[r2SCAN+rVV10] Ca3SiO6 (C2/c, #15): formation energy = -3.00 eV per atom
[r2SCAN meta-GGA] Sn3Co8Mn3BaAs2 (P4/mmm, #123): formation energy = -0.27 eV per atom
[r2SCAN+rVV10] Al4CdAs2S4 (C222, #21): formation energy = -0.90 eV per atom
[r2SCAN meta-GGA] tetragonal YC2: formation energy = -0.36 eV per atom [experiment: formation enthalpy -26 kcal/mol (298.15 K)]
[PBE0] HfMgO3 (R3c, #161): formation energy = -3.29 eV per atom
[r2SCAN meta-GGA] MnLi31O8Cl16 (P4mm, #99): formation energy = -1.95 eV per atom
[r2SCAN meta-GGA] AgY4Li3Se2S6 (C2/m, #12): formation energy = -1.93 eV per atom
[r2SCAN+rVV10] InS (Cm, #8): formation energy = -0.67 eV per atom [experiment: InS (Pnnm): formation enthalpy -138 kJ/mol]
[r2SCAN+rVV10] PbBaS2 (Amm2, #38): formation energy = -1.54 eV per atom
[optB86b-vdW] Mg4CsSbTe3 (P-3m1, #164): formation energy = -0.80 eV per atom
[r2SCAN meta-GGA] YGe6Te2 (R-3m): formation energy = -0.40 eV per atom
[r2SCAN+rVV10] CsLiZnGeP4 (I-4): formation energy = -0.44 eV per atom